{"formula": "alpha-GeTe", "sg": "R3m", "case": "Ag on Ge's site", "xc": "DD-RSH-CAM", "distance between Ag and its nearest neighbor Te in the -1 charge state [Å]": 2.88, "Δr(Ag) from the lattice site, q = -1 [Å]": 0.08}